DFT results

Pb3FeTa2O9 (space group Cm) / PBE+U / atomic volume 14.1 Å³ per atom
cubic CuLuK2I6 (space group Fm-3m) / PBEsol / atomic volume 37.5 Å³ per atom
rhombohedral GaInNSb (space group R3m), -2.4% uniaxial deformation along [0001] / PET-OMat-S (machine-learned potential) / atomic volume 22.1 Å³ per atom
orthorhombic NbTa3C4 (space group Cmmm), -2% uniaxial deformation along [010] / MACE-MPA-0 (machine-learned potential) / atomic volume 11.1 Å³ per atom